Simulation summary

According to r2SCAN, La3S3Se2TeTl3 (Cm) ([100], [010] shear strain component = +1.8%) has a static k value of 21.3.
According to PBEsol+DMFT, O6Pt2Ti (P-31m) (at the lattice parameters of HfPt2O6) has a max. long-lived d moment (PM state) of 0.028 μB and a largest equal-time local magnetic moment of any d shell of 1.137 μB.
According to PBEsol, CoLa2Ru3 (R-3m) has a ΔE_f of -0.08 eV/atom.
According to HSE06, ClCs4I4Tl (I4) (-0.8% strain applied along the [100] axis) has a cell length c of 7.781 angstrom, a ρ_calc of 3.917 g/cm³, a mean nearest-neighbour distance of 3.449 angstrom, a shortest Tl–neighbor distance in the first coordination shell of 3.011 angstrom, a maximum first-shell bond length around thallium of 3.011 angstrom and an average strain perpendicular to the loading direction of 0.196 %.
According to r2SCAN, As2In5P3 (Imm2) has a ρ_calc of 5.061 g/cm³, a mean nearest-neighbour distance of 2.574 angstrom, an a of 4.234 angstrom, a length of lattice vector b of 21.16 angstrom, a cell length c of 5.983 angstrom and an average distance from the In site to its 4 nearest neighbors of 2.592 angstrom.
According to PBEsol, 3R delafossite CuO2Y has a static k value of 11.1.
According to optB88-vdW, Y4N3 (I4/mmm) (remark: doubtful: it includes the strain energy of another functional's geometry) has a ΔE_f of -1.72 eV/atom.
According to r2SCAN, Ca2Mg3Al (R-3m) has a ρλ along the c-axis of 12.15 10⁻¹⁶ Ω m².